Computed values

With r2SCAN, we obtain for iron(III) selenide in Imm2 a formation energy of -0.31 eV atom⁻¹.